{"compound": "bixbyite Y2O3", "system": "Zr_Y-F_O, charge +1, spin 1/2, on the Y site with 6 O at a mean 2.28 Å, about C1 symmetry", "method": "r²SCAN on HSE06 geometries", "net unpaired spin on all fluorine atoms combined [electrons]": 0.02, "net unpaired spin on all oxygen atoms combined [electrons]": 0.32, "net unpaired spin on all yttrium atoms combined [electrons]": 0.20, "net unpaired spin on all zirconium atoms combined [electrons]": 0.46}
{"compound": "bixbyite In2O3", "space_group": "Ia-3", "system": "F_i-Hf_In, charge +1, spin 1/2, on the In site with 6 O at a mean 2.19 Å, about C1 symmetry", "method": "DD-PBE0 on HSE06 geometries", "remark": "a lower, rearranged state exists", "net unpaired spin on all fluorine atoms combined [electrons]": 0.07, "net unpaired spin on all hafnium atoms combined [electrons]": -0.01, "net unpaired spin on all indium atoms combined [electrons]": -0.01, "net unpaired spin on all oxygen atoms combined [electrons]": 0.95}